Calculated properties

Task: estimate the GGA-PBEsol result for the (11-20) face of SnSi2Ge3 (P3m1) (slab thickness 6.1 Å, H-passivated).
Answer: electron affinity (EA) 3.28 eV

Q: What does revPBE give for the (001) face of MnP-type iridium monosilicide (Pnma) (6.3-Å-thick slab)?
A: The theoretical band gap is 0.00 eV.

Task: estimate the r2SCAN+D3(BJ) result for the (10-11) face of ilmenite-type potassium metaantimonate (4.5-Å-thick slab) (remark: doubtful: it includes the strain energy of another functional's geometry).
Answer: surface energy per unit area 0.76 J m⁻²

Task: estimate the vdW-DF result for the (11-20) face of carborundum (P-6m2) (7.7-Å-thick slab).
Answer: E_vac − E_VBM 5.30 eV
In the lab, SiC (phase not stated) shows an ionisation energy of 6.46 eV (p-type; sum of electron affinity and band gap).

Q: What does r²SCAN give for Fe5Ni3B4 (Pm)?
A: The density of states N(E) averaged over approximately E_F ± 0.4 eV is 0.490 states/eV per atom, the spin polarisation near the Fermi level is -46.54 % and the maximum spin magnetic moment on a single atom is 2.503 μB.

Q: What does GGA-PBE give for Hf substituting for Zr in ZrWC (P3m1) (1 in 9)?
A: The substitution energy is -0.21 eV.

Task: estimate the LAK result for strontium metaplumbate (Imma) (remark: doubtful).
Answer: hole effective mass m_h* harmonically averaged over directions 0.849 m_e

Task: estimate the HSE06@PBE result for the (110) face of zinc-blende SiGe (slab thickness 7.9 Å, H-passivated).
Answer: theoretical band gap 1.85 eV
Experiment gives Si0.5Ge0.5 (alloy, amorphous) an optical gap of 1.43 eV (film, hydrogenated a-Si,Ge:H, about 50 at.% Ge, magnetron sputtered, Tauc plot).

Q: What does rSCAN give for the (101) surface of KInTe2 (I4/mcm) (8.5 Å film)?
A: The E_vac − E_VBM is 5.03 eV.

Task: estimate the GGA-PBE result for Sr2HfZrO6 (P4/mmm).
Answer: cell volume per atom 14.4 Å3/atom

Q: What does GGA-PBE give for Na_{Zn}[0] in Na2ZnTaO4 (P-6m2) (periodic cell with 32 atoms)?
A: The density of states N(E) averaged over approximately E_F ± 0.4 eV is 0.108 states/eV per atom.

Task: estimate the GGA-PBE result for fluorite CdF2 (Fm-3m).
Answer: length of lattice vector a 5.489 Å, crystallographic density D_x 6.042 g/cm^3, mean nearest-neighbour distance 2.377 Å and separation of the closest pair of atoms 2.377 Å
When it is measured, a = 5.389 Å (fluorite) and the density is 6.33 g/cm³ (298 K).